DFT results

CsLaTe2 in R-3m by BEEF-vdW → harmonic mean of the directional hole effective masses 0.552 m0
Ca₂MoO₅ (calcium molybdenum oxide) in C2, #5 by DFT-PBEsol (remark: doubtful) → harmonic mean of the directional hole effective masses 2.366 m0